Calculated properties

amorphous ternary oxide containing gallium and zinc in a mole ratio of 2 to 1, Ga atom (neighbours O at 1.86, 1.97, 2.04 and 2.09 Å; H at 1.60 Å; nearest metal Zn at 2.91 Å; 1.6 Å from the defect) at an O vacancy holding two H (charge 0; as two H on metals; the missing O was bonded to 2 Ga and 2 Zn; nearest metals Zn at 1.7 Å, Ga at 2.0 Å, Ga at 2.2 Å, Zn at 2.4 Å and Zn at 3.5 Å); LAK on r2SCAN geometries (remark: such values missed their lab check; a learned potential made the glass); C_Q(⁷¹Ga) -18.0 MHz; quadrupole asymmetry parameter η 0.76
amorphous ternary oxide containing gallium and zinc in a mole ratio of 5 to 1, Ga atom (bonded to 4 O; 3.45 Å from the defect) at an O vacancy holding two H (charge +2; as one H on metal and a hydroxyl; the missing O was bonded to 3 Ga; nearest metals Ga at 1.8 Å, Ga at 1.8 Å, Ga at 2.5 Å, Ga at 3.3 Å and Ga at 3.4 Å); HSE06 on r2SCAN geometries (remark: such values missed their lab check; a learned potential made the glass); C_Q(⁷¹Ga) -12.9 MHz